We ran r2SCAN on Ca2B2O5 (P21/c) (for T = 300 K) and found that its lattice thermal conductivity is 3.7 W/(m K), its isotopically pure lattice thermal conductivity is 3.8 W/(m K), its lattice thermal conductivity in 100 nm grains is 3.0 W/(m K), its lattice thermal diffusivity is 1.7 mm²/s, its isochoric heat capacity is 2.22 MJ/(m³ K) and its heat capacity weighted anharmonic linewidth percent of frequency is 2.1. When ZnGaAlTe4 (I-4) (at 300 K) is calculated with r2SCAN+rVV10, the lattice thermal conductivity (a) is 6.0 W/(m K), the lattice thermal conductivity (b) is 6.0 W/(m K) and the lattice thermal conductivity (c) is 6.5 W/(m K). We ran r2SCAN on BaTa2O6 (barium tantalum oxide) (P-31m) (for T = 600 K) and found that its lattice thermal conductivity is 1.7 W/(m K), its isotopically pure lattice thermal conductivity is 1.7 W/(m K), its lattice thermal conductivity in 100 nm grains is 1.6 W/(m K), its lattice thermal diffusivity is 0.70 mm²/s, its isochoric heat capacity is 2.45 MJ/(m³ K) and its heat capacity weighted anharmonic linewidth percent of frequency is 6.7. When Li6Gd(BO3)3 (P21/c) (for T = 300 K) is calculated with r2SCAN, the lattice thermal conductivity (a) is 1.6 W/(m K), the lattice thermal conductivity (b) is 2.1 W/(m K) and the lattice thermal conductivity (c) is 1.8 W/(m K).